## methylated a-SiO₂ (SiOCH model) with 2.8 Si-CH₃ and 1.4 OH per nm², reaction O-H* + Ru(dmpd)2 → O-Ru(dmpd)* + Hdmpd (Ru(dmpd)2 = bis(2,4-dimethylpentadienyl)ruthenium), 1.45 nm² cell, gas at 10 Pa
transition-state theory on rev-vdW-DF2//r2SCAN+rVV10 results
remark: not checked against measurements; one patch of a glass that a learned potential made; the slab may have a lower form
kB T² d ln k_des/dT for the gaseous product at 250 °C: 1.34 eV
common logarithm of k_des in s⁻¹ for the volatile product at 250 °C: 6.9